Computed values

formula, symmetry, method, remark, enthalpy of formation [eV per atom]
tetragonal MgCdPt2In2, "P-4m2, no. 115", PET-OMAD-S (machine-learned potential), -, -0.45
Lu2BiAsO8, C2, r²SCAN+rVV10, -, -2.43
Pb5SnS4Se2, P-3m1, r²SCAN+rVV10, -, -0.67
orthorhombic Ti3NbN2, "Imm2, no. 44", revTPSS, doubtful: it includes the strain energy of another functional's geometry, -1.24
rhombohedral Ta2NiAl3, "R-3m, no. 166", r²SCAN+rVV10, -, -0.51
monoclinic Cs2Ag3H5, "C2/m, no. 12", r²SCAN+D4, doubtful: it includes the strain energy of another functional's geometry, -0.01
LaAgPt2In2, Cccm, PET-OMAD-S (machine-learned potential), -, -0.52
triclinic Ag2HgSnS2TeSe, "P1, no. 1", LDA, doubtful: it includes the strain energy of another functional's geometry, -0.19